First-principles data

| formula | space group | method | unscreened Drude plasma energy [eV] | lowest of the three principal unscreened plasma energies [eV] | lowest bulk plasmon energy [eV] | solar absorptance at zero transmittance [%] | T_lum (film thickness 10 nm) [%] | hyperbolic bandwidth [eV] |
|---|---|---|---|---|---|---|---|---|
| Hf5Cu3 | P4/mmm | r²SCAN | 3.29 | 2.61 | 16.08 | 43 | 23 | 0.00 |
| ordered CaHf0.5Ti0.5P2 | P2/m | r²SCAN | 2.20 | 1.89 | 17.36 | 58 | 46 | 0.00 |